Calculated properties

crystal & system & theory & remark & Gibbs energy of the fourth transition state relative to the separated reactants (Si-O breaks, 25 °C) [kJ/mol] & Gibbs energy of the product complex relative to the separated reactants (25 °C) [kJ/mol] \\
\hline
aqueous cleavage of the Si-O bond of SiF3-OAl(OH)3⁻ (a cluster model of a silicate of Al) by F⁻ & 3 added explicit waters, c(etchant) = 1 mol/L, along the associative path & ωB97M-V/SMD//B3LYP-D4 & this method missed its lab check; continuum solvation is poor at so high a charge; includes the metal's uptake of water; the metal may hold too few waters; forms with a further bridge, which can be much lower, were left out & 38.1 & 13.8 \\